First-principles data

Ba<sub>2</sub>Bi<sub>2</sub>O<sub>5</sub> in No. 14 by r2SCAN -> electron effective mass 0.62 mₑ
LiFePuO<sub>6</sub> in No. 102 by r2SCAN -> electron effective mass 27.00 mₑ